Computed values

Task: estimate the r²SCAN result for one F atom captured by the Mo monovacancy in Mo<sub>3</sub>Si (Pm-3n, cubic) (F coordination: 3 Mo + 3 Si).
Answer: Bader charge on F -0.78 e and V<sub>Bader</sub>(F) 9.0 Å³

Q: What does r2SCAN molecular dynamics give for one impact of a neutral 6.8 eV Xe atom on clean (111) surface of platinum (incidence angle 30° from the surface normal, impact parameters 1.24 and 1.32 Å to two top-layer Pt atoms, slab at 0 K, depth measured from the topmost host atom, positive inward) (remark: one trajectory, not a mean)?
A: The slab KE at t = 1.3 fs is 0.00 eV, the slab KE at t = 24 fs is 0.00 eV, the slab KE at t = 44.4 fs is 0.00 eV, the slab KE at t = 64.9 fs is 0.00 eV, the slab KE at t = 87.6 fs is 0.45 eV and the slab KE at t = 93 fs is 0.97 eV.

Q: What does HSE06 on r2SCAN+rVV10 geometries give for a 180° ferroelectric domain wall lying in the (21-30) plane of wurtzite GaP (IDB* inversion domain boundary, kinks every 2½ unit cells, wall step by motion of these kinks, biaxial strain of +3% normal to the c axis) (remark: not checked against measurements)?
A: The areal energy density of the domain wall is 215.7 mJ/m² and the E<sub>a</sub> for one-step motion of the whole domain wall, per unit area is 170.9 mJ/m².

Task: estimate the transition-state theory on r2SCAN+rVV10 result for the reaction O-GaEt2* + H2O → O-GaEt(OH)* + C2H6 (co-reactant's ligand exchange; following O-H* + GaEt3 → O-GaEt2* + C2H6; the grafted Ga is bonded to two O of the surface) on OH-terminated amorphous InGaZnO<sub>4</sub> (6.9 OH/nm²) (cell cross-section 1.16 nm² parallel to the surface) (remark: this method missed its lab check on barriers; a lower path may exist; one patch of a glass that a learned potential made; other bonds change too).
Answer: base-10 logarithm of the rate constant (s⁻¹) at 100 °C, with the adsorbed state as the initial state -3.2, base-10 logarithm of the rate constant (s⁻¹) at 200 °C, with the adsorbed state as the initial state 0.2, base-10 logarithm of the rate constant (s⁻¹) at 300 °C, with the adsorbed state as the initial state 2.3 and base-10 logarithm of the rate constant (s⁻¹) at 400 °C, with the adsorbed state as the initial state 3.9

Q: What does HSE06 on r2SCAN+rVV10 geometries give for a stack of α-In2Se3-type In2S3 (fourfold side down), α-In2Se3-type In2S3 (fourfold side up) and α-In2Se3-type In2S3 (fourfold side up) (bottom to top) in AbBcA BaCcB CbAaC stacking (atomic planes listed from the bottom, A/B/C for anions and a/b/c for cations) (remark: not checked against measurements)?
A: The calculated band-gap energy is 0.34 eV.

Q: What does r2SCAN molecular dynamics give for the recoil ejection of SiF from the surface of alpha-cristobalite SiO<sub>2</sub> (101) (fluorine coverage: 4.9 atoms/nm²) (T = 0 K, supercell area 1.63 nm², one trajectory following a 24.24 eV outward normal recoil of the whole SiF species, with its Si atom 1.45 Å deeper than the topmost atom and 3 Si–O bonds to the surface)?
A: The restoring force on SiF at 61 fs is 1.18 eV/Å, the restoring force on SiF at 74.42 fs is 0.92 eV/Å and the restoring force on SiF at 89.19 fs is 0.39 eV/Å.

Q: What does PBEsol give for LiNbO<sub>3</sub> (R3c, rhombohedral) (structure type LiNbO<sub>3</sub>, uniaxial strain ⊥ (0001), laterally clamped)?
A: The Cauchy stress at 1.2% tensile strain is 2.72 GPa, the Cauchy stress at 3% tensile strain is 6.59 GPa, the Cauchy stress at 6% tensile strain is 12.3 GPa and the Cauchy stress at 9% tensile strain is 17.0 GPa.

Q: What does ωB97M-V/SMD//B3LYP-D4 give for Ge–Si bond oxidation in Ge(SiH<sub>3</sub>)(OH)<sub>2</sub>-SiH<sub>3</sub> (SiGe cluster model) by aqueous H<sub>2</sub>O<sub>2</sub> (with 2 extra water molecules treated explicitly, 1 mol L⁻¹ etchant, oxidation via a multistep mechanism) (remark: this method missed its lab check; the change with temperature is unreliable; ωB97M-V's barriers for Ge and SiGe are far above those from measured etch rates)?
A: The activation free energy at 80 °C (largest rise from the reactants or any earlier minimum) is 96.2 kJ mol⁻¹ and the log10 of the Eyring rate constant per bond (s⁻¹) at 80 °C and 1 M etchant is -1.4.

Task: estimate the LDA result for polar orthorhombic ZrO<sub>2</sub> containing Si on 3.12% of cation sites and uncompensated V_O on 3.12% of O sites (σ = 0, Zr<sub>31</sub>SiO<sub>62</sub> SQS (one configuration), monodomain, direction 1 = longest axis, direction 3 = +P defined from the fluorite structure) (remark: not checked against measurements).
Answer: piezoelectric strain constant d<sub>33</sub> -5.9 pm/V, piezoelectric strain constant d<sub>31</sub> 0.3 pm/V, piezoelectric strain constant d<sub>32</sub> -1.9 pm/V, piezoelectric strain constant d<sub>15</sub> -1.4 pm/V, piezoelectric strain constant d<sub>24</sub> 10.0 pm/V and effective piezoelectric coefficient d33,f of a clamped film along c -6.49 pm/V

Q: What does HSE06 ΔSCF on r2SCAN+rVV10 geometries give for a surface O atom (bonded to Hf, and to Si of the adsorbate; accepting an H bond from O; level with the adsorbate-free surface's top heavy atom) beside the adsorbed product of the step O-SiMe2(NMe2)* + H2O → O-SiMe2(OH)* + HNMe2 (earlier: SiMe2(NMe2)2 binds at O-H and loses NMe2 as HNMe2) on HfO<sub>2</sub>(-111) (monoclinic, hydroxylated, 2.3 terminal OH nm⁻² + 2.3 bridging OH nm⁻²) (at a coverage of 0.76/nm²) (remark: its lab check passed, but had no case like this; the product may have lower forms)?
A: The O 1s binding energy (referenced to the vacuum level of the adsorbate-free surface, calibrated to one measured line) is 535.52 eV and the oxygen 1s core-electron binding energy shift (ΔCEBE) from the same level in the substrate is 0.32 eV.

Q: What does HSE06 + transition-state theory with a kT/h prefactor give for a Si dangling bond (backed by three Si, a centre of the Pb family) near the interface of SiO2 on Si(001) (model 2) (1.2 Å into the Si from interface 2, total charge 0, reaction: Si• + H2 → Si-H + H) (remark: one path at one site in one model; the released atom ends up bonded, not free; this method missed its lab check)?
A: The log10(k<sub>forward</sub> [s⁻¹]), ZPE included, at 125 °C is 8.0, the log10(k<sub>forward</sub> [s⁻¹]), ZPE included, at 400 °C is 10.3, the log10 of the reverse-reaction rate per second with zero-point vibrational energy correction, 125 °C is 6.6 and the log10 of the reverse-reaction rate per second with zero-point vibrational energy correction, 400 °C is 9.4.

Task: estimate the harmonic transition-state theory on r2SCAN+rVV10//rev-vdW-DF2 result for the H-transfer step from adsorbed MoHF<sub>5</sub> to the Mo(110) surface, MoHF<sub>5</sub>* → MoF<sub>5</sub>* + H* (remark: the same calculation in rev-vdW-DF2 missed its lab check on barriers; the barrier may be too low, as DFT didn't follow the whole path).
Answer: decadic logarithm of the forward rate coefficient in s⁻¹ at 200 °C 7.0, decadic logarithm of the forward rate coefficient in s⁻¹ at 300 °C 8.1, decadic logarithm of the forward rate coefficient in s⁻¹ at 400 °C 8.9 and log10 of the reverse rate coefficient in s⁻¹ per surface site at 300 °C, for unit coverages of the reacting species 0.2

Q: What does LDA give for vacancy-compensated Er-doped Pca2₁ ZrO<sub>2</sub>, Er on 6.25% of cation sites and vacancies on 1.56% of O sites (σ = 0, Zr<sub>30</sub>Er<sub>2</sub>O<sub>63</sub> SQS (one configuration), monodomain, direction 1 = longest axis, direction 3 = +P defined from the fluorite structure) (remark: not checked against measurements)?
A: The elastic constant C<sub>11</sub> is 382 GPa, the elastic constant C<sub>22</sub> is 382 GPa, the elastic constant C<sub>33</sub> is 372 GPa, the elastic constant C<sub>23</sub> is 133 GPa, the elastic constant C<sub>13</sub> is 131 GPa and the elastic constant C<sub>12</sub> is 164 GPa.

Q: What does scalar-relativistic CCSD(T) give for the He + Xe system (two neutral atoms in free space) (lowest electronic state found, head-on collision, vs. center-of-mass energy) (remark: the same calculation in r2SCAN missed its lab check on noble gases' repulsion below 80 eV)?
A: The closest-approach distance at 1 eV is 2.147 angstrom, the closest-approach distance at 3 eV is 1.808 angstrom, the closest-approach distance at 10 eV is 1.405 angstrom, the closest-approach distance at 30 eV is 1.030 angstrom, the closest-approach distance at 100 eV is 0.718 angstrom and the closest-approach distance at 300 eV is 0.4856 angstrom.

Q: What does r2SCAN+rVV10//rev-vdW-DF2 give for the H-transfer step from adsorbed CH<sub>2</sub>CHCCH to the Cu(111) surface, CH<sub>2</sub>CHCCH* → CH<sub>2</sub>CHCC* + H* (remark: the same calculation in rev-vdW-DF2 missed its lab check)?
A: The E<sub>a</sub> from the adsorbed reactant is 1.62 eV and the transition-state energy relative to the gas-phase reactant is -0.27 eV.

Task: estimate the PBE0-D3(BJ) result for gaseous TeMe(OMe).
Answer: central-atom-to-ligand Te-C distance 2.128 angstrom, central-atom-to-ligand Te-O distance 1.962 angstrom, IAO partial charge of the central Te atom 0.58 e and q(Te) of the central atom from Bader analysis 0.78 e

Task: estimate the PBEsol on r2SCAN geometries result for Sn impurity in CoSi<sub>2</sub> (Fm-3m, cubic) (rich limits from the elemental reference phases or the onset of spontaneous vacancy formation, neglecting secondary compound phases) (remark: the same calculation in r2SCAN missed its lab check; this route is in doubt).
Answer: equilibrium E<sub>a</sub> for Si-vacancy-assisted diffusion from the ground-state site, Co-rich 2.73 eV and equilibrium E<sub>a</sub> for Si-vacancy-assisted diffusion from the ground-state site, Si-rich 3.60 eV

Task: estimate the RPBE//r2SCAN+rVV10 result for the reaction Si2H6(g) → Si2H5* + H* (dissociative adsorption) at the two atoms of one dimer (bare Si and bare Si) on clean Si(001)-2×1, with one P atom just under the site (2.36 nm² cell) (remark: r2SCAN+rVV10 missed its lab check on barriers).
Answer: barrier height referenced to the adsorbed state 0.32 eV, E<sub>TS</sub> − E(separated reactants) 0.44 eV, barrier for the reverse reaction 2.15 eV and E<sub>a</sub>,overall (largest energy increase from any state to a later one) 0.44 eV

Q: What does B2GP-PLYP-D3(BJ)//ωB97X-D3(BJ) give for the gas-phase dissociative ionization e⁻ + Ti(OiPr) → Ti + OiPr⁺ (rearranged) + 2 e⁻ (remark: not checked against measurements; a ground state's spin is unsure)?
A: The reaction threshold energy from thermochemistry at 0 K is 9.53 eV.

Q: What does rev-vdW-DF2 give for adsorbed AlH(CH<sub>3</sub>)I on Al-terminated Al<sub>3</sub>Ta(110) (remark: this method missed its lab check on binding energies)?
A: The harmonic ΔG<sub>ads</sub> at 200 °C, 10 Pa is -0.75 eV, the harmonic ΔG<sub>ads</sub> at 300 °C, 10 Pa is -0.47 eV and the harmonic ΔG<sub>ads</sub> at 400 °C, 10 Pa is -0.20 eV.

Task: estimate the transition-state theory on rev-vdW-DF2//r2SCAN+rVV10 result for the reaction [C2F3O2]* + MoO2Cl2 → Cl* + [C2F3O2]MoO2Cl* at a full inhibitor layer of CF3COOH (bound by CF3COOH → C2O2F3* + ½ H2; 5.6 per nm²) on bare TiN(100) (1.78 nm² cell, gas at 10 Pa) (remark: not checked against measurements; from a constrained structure, not a true saddle; the final products' energy is unknown; with estimated vibrations).
Answer: log₁₀ of the net reaction rate per surface site (s⁻¹) at 250 °C, side reactions ignored -36.8, log₁₀ of the net reaction rate per surface site (s⁻¹) at 400 °C, side reactions ignored -29.1 and log₁₀ of the net reaction rate per surface site (s⁻¹) at 550 °C, side reactions ignored -24.1

Task: estimate the r2SCAN-D4//ωB97X-D3(BJ) result for electron-impact ion-pair formation from gas-phase MoH<sub>2</sub> giving MoH⁺ and H⁻ (remark: not checked against measurements).
Answer: reaction threshold energy from thermochemistry at 0 K 9.61 eV

Task: estimate the PBEsol result for the band of the antisymmetric Si-Cl stretch of Cl bonded to Si (2 modes per cell) at the reacting site after the step SiCl2(g) + Cl* → SiCl3* (at a surface Si atom) on Cl-covered Si(001)-2×1 (2.4 nm² cell) (remark: the product may have lower forms).
Answer: mean internuclear distance r of the bonds taking part in the stretch 2.039 angstrom

Q: What does r2SCAN+rVV10 give for CF<sub>4</sub>/r-SnO<sub>2</sub>(110) (clean) (not dissociated, surface concentration 0.78E14 cm-2)?
A: The Bader charge on the adsorbate (net, positive for electron loss) is -0.01 e and the adsorbate-induced shift of the vacuum level is -0.34 eV.